DFT results

[LDA] InAlN₂ [P3m1, trigonal]: directional harmonic mean hole mass ⟨1/mh*⟩⁻¹ = 0.459 mₑ
[TASK] NaFeO₆Cl [P312, trigonal]: net spin moment = 0.2 Bohr magnetons per atom
[LDA] TiNbP₂ [P-3m1, trigonal]: electronic DOS in a window of about ±0.2 eV centered on the Fermi energy = 0.830 states/eV per atom, Fermi velocity averaged over the Fermi surface = 3.000 10⁵ m/s
[HISS] HfSnS₂Te₂ [P3m1, trigonal], uniaxial [11-20] strain of +1%: electronic DOS in a window of about ±0.2 eV centered on the Fermi energy = 0.088 states/eV per atom
[r²SCAN] RbKAs2F8 [C2]: me* = 1.62 mₑ
[HSE06] Y₃Sc₂Ga₂N₇ [I4/mmm, tetragonal]: density = 5.671 g/cc, ⟨dNN⟩ = 2.163 Å, lattice constant a = 3.311 Å, length of lattice vector c = 31.75 Å, average of the 6 shortest interatomic distances from the Ga site = 2.278 Å
[HSE06] SrCaO₄ [P2/c, monoclinic]: lowest zone-center optical phonon frequency (negative if imaginary) = 98.81 cm⁻¹
[r2SCAN+rVV10] NbCo₃ [Fmmm, orthorhombic]: net spin moment = 0.7 Bohr magnetons per atom; vs experimental value: NbCo3 (C15, Fd-3m): saturation moment per atom = 0.128 μB